HSE06 + one-dimensional multiphonon theory gives a C atom occupying an O lattice site neighboring a Li interstitial defect (C_{O}–Li_{i}) in quartz (silica) in P3221 (net spin 1 μB at charge +2 and 2 μB at charge +1, in a metastable form at charge +1) (remark: one charge is never the lowest (negative U); the pair isn't bound at some charges; one vibration describes it poorly; from an extrapolated curve; near or past the s-wave limit, so it only shows fast capture; such values missed their lab check badly, and real capture can be far faster) a direct multiphonon capture cross-section at 300 K (electron capture at charge +2) of 1.6e-13 cm², a direct multiphonon capture cross-section at 150 K (electron capture at charge +2) of 2.4e-13 cm², a direct multiphonon capture cross-section at 450 K (electron capture at charge +2) of 1.4e-13 cm², a direct multiphonon capture coefficient at 300 K (electron capture at charge +2) of 2.7e-06 cm³/s and an activation energy of the capture cross-section near 300 K (electron capture at charge +2) of -0.01 eV.
HSE06 + one-dimensional multiphonon theory gives an As atom occupying a Si lattice site neighboring a Si vacancy defect (As_{Si}–Vac_{Si}) in 4H-silicon carbide (on the hexagonal site of Si and the quasi-cubic site of Si, net spin 1 μB at charge -2 and 0 μB at charge -3, in a metastable form at charge -2) (remark: the carrier changes its orbital on the way; such values missed their lab check badly, and real capture can be far faster) a direct multiphonon capture cross-section at 300 K (electron capture at charge -2) of 2.7e-20 cm², a direct multiphonon capture cross-section at 150 K (electron capture at charge -2) of 2.5e-21 cm², a direct multiphonon capture cross-section at 450 K (electron capture at charge -2) of 7.7e-20 cm², a direct multiphonon capture coefficient at 300 K (electron capture at charge -2) of 5.4e-13 cm³/s and an activation energy of the capture cross-section near 300 K (electron capture at charge -2) of 0.07 eV.
HSE06 + one-dimensional multiphonon theory predicts that P on Ga's site in zinc-blende GaP in F-43m (net spin 0 μB at charge +2 and 1 μB at charge +1) (remark: such values missed their lab check badly, and real capture can be far faster) has a direct multiphonon capture cross-section at 300 K (hole capture at charge +1) of 6e-19 cm², a direct multiphonon capture cross-section at 150 K (hole capture at charge +1) of 9.6e-21 cm², a direct multiphonon capture cross-section at 450 K (hole capture at charge +1) of 4.6e-18 cm², a direct multiphonon capture coefficient at 300 K (hole capture at charge +1) of 8.6e-12 cm³/s and an activation energy of the capture cross-section near 300 K (hole capture at charge +1) of 0.14 eV.
HSE06 + one-dimensional multiphonon theory gives Si on Al's site next to a vacancy of N in wurtzite AlN in P63mc (net spin 0 μB at charge 0 and 1 μB at charge -1) (remark: from an extrapolated curve; other routes probably dominate; such values missed their lab check badly, and real capture can be far faster) a direct multiphonon capture cross-section at 300 K (electron capture at charge 0) of 3.6e-17 cm², a direct multiphonon capture cross-section at 150 K (electron capture at charge 0) of 5.4e-17 cm², a direct multiphonon capture cross-section at 450 K (electron capture at charge 0) of 2.7e-17 cm², a direct multiphonon capture coefficient at 300 K (electron capture at charge 0) of 7.6e-10 cm³/s and an activation energy of the capture cross-section near 300 K (electron capture at charge 0) of -0.02 eV.
DD-r2SCAN + one-dimensional multiphonon theory with HSE06 coupling predicts that Si on As's site next to a vacancy of Ga in zinc-blende GaAs in F-43m (net spin 1 μB at charge -1 and 0 μB at charge -2) (remark: one charge is never the lowest (negative U); from an extrapolated curve; other routes probably dominate; such values missed their lab check badly, and real capture can be far faster) has a direct multiphonon capture cross-section at 300 K (hole capture at charge -2) of 1.2e-18 cm².
r2SCAN + one-dimensional multiphonon theory with HSE06 coupling predicts that N on a lattice site neighboring Se on a lattice site (N_{Si}–Se_{Si}) in diamond cubic silicon in Fd-3m (net spin 0 μB at charge +1 and 1 μB at charge 0) (remark: depends on the cell's size; other routes probably dominate; such values missed their lab check badly, and real capture can be far faster) has a direct multiphonon capture cross-section at 300 K (electron capture at charge +1) of 2.2e-14 cm².
r2SCAN + one-dimensional multiphonon theory with HSE06 coupling predicts that a Ta interstitial defect (Ta_{i}) in corundum (aluminum oxide) (net spin 2 μB at charge +1 and 1 μB at charge 0) (remark: other routes probably dominate; such values missed their lab check badly, and real capture can be far faster) has a direct multiphonon capture cross-section at 300 K (electron capture at charge +1) of 1.5e-15 cm².
r2SCAN + one-dimensional multiphonon theory with HSE06 coupling predicts that P on N's site next to a vacancy of N in wurtzite GaN in P63mc (net spin 1 μB at charge 0 and 0 μB at charge -1) (remark: depends on where the coupling is taken; such values missed their lab check badly, and real capture can be far faster) has a direct multiphonon capture cross-section at 300 K (electron capture at charge 0) of 5.6e-18 cm².
DD-r2SCAN + one-dimensional multiphonon theory with HSE06 coupling gives a N atom occupying an O lattice site neighboring a H interstitial defect (N_{O}–H_{i}) in wurtzite zinc oxide (net spin 1 μB at charge +1 and 0 μB at charge 0, in a metastable form at charge 0) (remark: the carrier changes its orbital on the way; one vibration describes it poorly; from an extrapolated curve; near or past the s-wave limit, so it only shows fast capture; such values missed their lab check badly, and real capture can be far faster) a direct multiphonon capture cross-section at 300 K (hole capture at charge 0) of 8.2e-14 cm².
HISS + one-dimensional multiphonon theory with HSE06 coupling gives a Sn atom occupying a Ga lattice site neighboring a Zn vacancy defect (Sn_{Ga}–Vac_{Zn}) in IGZO (InGaZnO4) in P2/m (with its cations ordered, net spin 1 μB at charge 0 and 0 μB at charge -1) (remark: one charge is never the lowest (negative U); from an extrapolated curve; near or past the s-wave limit, so it only shows fast capture; such values missed their lab check badly, and real capture can be far faster) a direct multiphonon capture cross-section at 300 K (hole capture at charge -1) of 4.7e-13 cm².
r2SCAN + one-dimensional multiphonon theory with HSE06 coupling predicts that B on Si's site next to C on N's site in β-Si3N4 in P63/m (on the N site with 3 Si neighbours at a mean 1.74 Å, net spin 1 μB at charge -1 and 0 μB at charge -2, in a metastable form at charge -1) (remark: the pair isn't bound at some charges; other routes probably dominate; such values missed their lab check badly, and real capture can be far faster) has a direct multiphonon capture cross-section at 300 K (electron capture at charge -1) of 2.4e-24 cm².
HISS + one-dimensional multiphonon theory with HSE06 coupling predicts that a C interstitial defect (C_{i}) in monoclinic zirconium dioxide in P21/c (net spin 1 μB at charge -3 and 0 μB at charge -4, in a metastable form at charge -4) (remark: one charge is never the lowest (negative U); the same atoms are lower as another defect; the repulsion is overstated; such values missed their lab check badly, and real capture can be far faster) has a direct multiphonon capture cross-section at 300 K (electron capture at charge -3) of 1.6e-19 cm².
HSE06 + one-dimensional multiphonon theory predicts that O on a lattice site (O_{C}) in carbon (C) in Fd-3m (net spin 1 μB at charge -1 and 0 μB at charge -2) (remark: such values missed their lab check badly, and real capture can be far faster) has a direct multiphonon capture cross-section at 300 K (electron capture at charge -1) of 3.1e-19 cm², a direct multiphonon capture cross-section at 150 K (electron capture at charge -1) of 3.5e-20 cm², a direct multiphonon capture cross-section at 450 K (electron capture at charge -1) of 7.6e-19 cm², a direct multiphonon capture coefficient at 300 K (electron capture at charge -1) of 5.1e-12 cm³/s and an activation energy of the capture cross-section near 300 K (electron capture at charge -1) of 0.07 eV.
DD-r2SCAN + one-dimensional multiphonon theory with HSE06 coupling gives a Nb atom occupying an In lattice site (Nb_{In}) in ZB indium phosphide (net spin 0 μB at charge +2 and 1 μB at charge +1) (remark: other routes probably dominate; such values missed their lab check badly, and real capture can be far faster) a direct multiphonon capture cross-section at 300 K (hole capture at charge +1) of 4.1e-20 cm².
HISS + one-dimensional multiphonon theory with HSE06 coupling predicts that an As atom occupying a Se lattice site (As_{Se}) in zinc-blende ZnSe in F-43m (net spin 1 μB at charge 0 and 0 μB at charge -1) (remark: the carrier changes its orbital on the way; from an extrapolated curve; near or past the s-wave limit, so it only shows fast capture; such values missed their lab check badly, and real capture can be far faster) has a direct multiphonon capture cross-section at 300 K (hole capture at charge -1) of 4.8e-14 cm².
HSE06 + one-dimensional multiphonon theory gives a Sb atom occupying a Si lattice site (Sb_{Si}) in disilicon dinitride oxide (Si2N2O) in Cmc21 (net spin 1 μB at charge -2 and 0 μB at charge -3, in a metastable form at charge -3) (remark: one charge is never the lowest (negative U); the same atoms are lower as another defect; the repulsion is overstated; depends on where the coupling is taken; such values missed their lab check badly, and real capture can be far faster) a direct multiphonon capture cross-section at 300 K (electron capture at charge -2) of 3.7e-21 cm², a direct multiphonon capture cross-section at 150 K (electron capture at charge -2) of 5.8e-23 cm², a direct multiphonon capture cross-section at 450 K (electron capture at charge -2) of 2.5e-20 cm², a direct multiphonon capture coefficient at 300 K (electron capture at charge -2) of 6.4e-14 cm³/s and an activation energy of the capture cross-section near 300 K (electron capture at charge -2) of 0.13 eV.
HSE06 + one-dimensional multiphonon theory predicts that a Zn atom occupying a Ti lattice site (Zn_{Ti}) in anatase titanium dioxide (net spin 2 μB at charge +2 and 1 μB at charge +1) (remark: the same atoms are lower as another defect; the carrier changes its orbital on the way; from an extrapolated curve; other routes probably dominate; such values missed their lab check badly, and real capture can be far faster) has a direct multiphonon capture cross-section at 300 K (electron capture at charge +2) of 1.2e-21 cm², a direct multiphonon capture cross-section at 150 K (electron capture at charge +2) of 3e-22 cm², a direct multiphonon capture cross-section at 450 K (electron capture at charge +2) of 5.8e-21 cm², a direct multiphonon capture coefficient at 300 K (electron capture at charge +2) of 1.5e-14 cm³/s and an activation energy of the capture cross-section near 300 K (electron capture at charge +2) of 0.09 eV.
DD-r2SCAN + one-dimensional multiphonon theory with HSE06 coupling gives a Sr atom occupying a Hf lattice site (Sr_{Hf}) in o-hafnia in Pca21 (net spin 1 μB at charge +1 and 0 μB at charge 0) (remark: the same atoms are lower as another defect; from an extrapolated curve; near or past the s-wave limit, so it only shows fast capture; such values missed their lab check badly, and real capture can be far faster) a direct multiphonon capture cross-section at 300 K (hole capture at charge 0) of 2.6e-14 cm².
HSE06 + one-dimensional multiphonon theory predicts that an O atom occupying a Sb lattice site (O_{Sb}) in gallium antimonide-I (net spin 1 μB at charge 0 and 0 μB at charge -1, in a metastable form at charge -1) (remark: one charge is never the lowest (negative U); such values missed their lab check badly, and real capture can be far faster) has a direct multiphonon capture cross-section at 300 K (electron capture at charge 0) of 2.4e-13 cm², a direct multiphonon capture cross-section at 150 K (electron capture at charge 0) of 4.7e-13 cm², a direct multiphonon capture cross-section at 450 K (electron capture at charge 0) of 1.6e-13 cm², a direct multiphonon capture coefficient at 300 K (electron capture at charge 0) of 1.5e-05 cm³/s and an activation energy of the capture cross-section near 300 K (electron capture at charge 0) of -0.03 eV.
r2SCAN + one-dimensional multiphonon theory with HSE06 coupling predicts that a Ge atom occupying an Y lattice site (Ge_{Y}) in cubic yttria (on the Y site with 6 O neighbours at a mean 2.28 Å, net spin 1 μB at charge 0 and 0 μB at charge -1) (remark: one charge is never the lowest (negative U); one vibration describes it poorly; such values missed their lab check badly, and real capture can be far faster) has a direct multiphonon capture cross-section at 300 K (electron capture at charge 0) of 2.7e-17 cm².
HSE06 + one-dimensional multiphonon theory predicts that a Rh atom occupying a Hf lattice site (Rh_{Hf}) in HZO (HfZrO4) in Pc (net spin 1 μB at charge -2 and 0 μB at charge -3, in a metastable form at charge -2) (remark: depends on where the coupling is taken; such values missed their lab check badly, and real capture can be far faster) has a direct multiphonon capture cross-section at 300 K (electron capture at charge -2) of 1.5e-19 cm², a direct multiphonon capture cross-section at 150 K (electron capture at charge -2) of 5.1e-21 cm², a direct multiphonon capture cross-section at 450 K (electron capture at charge -2) of 9.7e-19 cm², a direct multiphonon capture coefficient at 300 K (electron capture at charge -2) of 1.3e-12 cm³/s and an activation energy of the capture cross-section near 300 K (electron capture at charge -2) of 0.12 eV.
r2SCAN + one-dimensional multiphonon theory with HSE06 coupling gives a vanadium atom occupying a Mg lattice site in B1 magnesium oxide (net spin 2 μB at charge +1 and 3 μB at charge 0) (remark: the carrier changes its orbital on the way; from an extrapolated curve; other routes probably dominate; such values missed their lab check badly, and real capture can be far faster) a direct multiphonon capture cross-section at 300 K (electron capture at charge +1) of 4.5e-20 cm² and a direct multiphonon capture cross-section at 300 K (hole capture at charge 0) of 1.7e-24 cm².